First-principles data

According to r2SCAN+SOC, Ti₂Te₃ [C2/m] has a density of states within about 0.2 eV of the Fermi level of 0.722 states/eV per atom.

According to HSE, NbW₂Mo [Immm] has a density of states within about 0.2 eV of the Fermi level of 0.336 states/eV per atom and a mean Fermi velocity of 8.838 10⁵ m/s.

According to LDA, VMo₂ [C2/m] has a density of states within about 0.2 eV of the Fermi level of 0.554 states/eV per atom.

According to GGA-PBEsol, the (1 1 0) surface plane of HfTiMoPd [P4mm] (slab thickness = 4.6 Å) has a density of states within about 0.2 eV of the Fermi level of 1.147 states/eV per atom.

At the WC level, the (0 1 0) surface plane of ZrRhAs [Pnma] (slab thickness = 5.9 Å) shows a density of states within about 0.2 eV of the Fermi level of 0.630 states/eV per atom.

At the optB86b-vdW level, the (11-20) surface of Ag6InAl [R-3] (11.5 Å film) shows a density of states within about 0.2 eV of the Fermi level of 0.279 states/eV per atom.

According to BLYP, the (11-20) surface of Sc4IrCoNi2 [R-3m] (4.4 Å film) has a density of states within about 0.2 eV of the Fermi level of 0.761 states/eV per atom.

At the GGA-PBEsol level, the (1 0 0) surface plane of TaNb₈ [I4/mmm] (slab thickness = 9.8 Å) shows a density of states within about 0.2 eV of the Fermi level of 0.953 states/eV per atom.

According to r2SCAN-L, a (010) film of TiCoAl₄ (approximately 10 Å thick, indexed in the ordered unit cell, with Pt on the outermost Al sites) has a density of states within about 0.2 eV of the Fermi level of 0.719 states/eV per atom.

At the HSE level, CrIrGa₂ [Fm-3m] shows a density of states within about 0.2 eV of the Fermi level of 0.307 states/eV per atom, a spin polarisation near the Fermi level of 66.15 % and a largest spin moment on one atom of 3.552 μB.

At the GGA-PBEsol level, CuSbSe [Pmn2₁] shows a density of states within about 0.2 eV of the Fermi level of 0.334 states/eV per atom, a shear modulus (Hill average) of 22.85 GPa, a Young's modulus (Hill average) of 62.56 GPa, a Poisson's ratio (Hill average) of 0.369, a longitudinal speed of sound in a polycrystal of 3.946 km/s and a transverse speed of sound in a polycrystal of 1.797 km/s.

According to GGA-PBEsol, the (100) surface of SrAg2GaS4 [I-42m] (10.1 Å film) (remark: doubtful: the cells may differ in a second way, such as a distortion that only some of them made, so their differences needn't come from the stated change) has a density of states within about 0.2 eV of the Fermi level of 0.420 states/eV per atom.